According to r2SCAN, cubic CoAl (Pm-3m) (under a constant hydrostatic tension of 2 GPa, in tension along [111], other stresses relaxed, stress and strain counted from the hydrostatic state) (remark: run without spin, though a magnetic state lies lower at the highest stress) has a distance between the Co-Al neighbours that the load stretches most (at 12.5% tensile strain) of 2.757 Å, a distance between the Co-Al neighbours that the load stretches most (at 15% tensile strain) of 2.818 Å, a distance between the Co-Al neighbours that the load stretches most (at 17.5% tensile strain) of 2.879 Å, a distance between the Co-Al neighbours that the load stretches most (at 20% tensile strain) of 2.940 Å, a distance between the Co-Al neighbours that the load stretches most (at 22.5% tensile strain) of 3.002 Å and a distance between the Co-Al neighbours that the load stretches most (at 25% tensile strain) of 3.063 Å.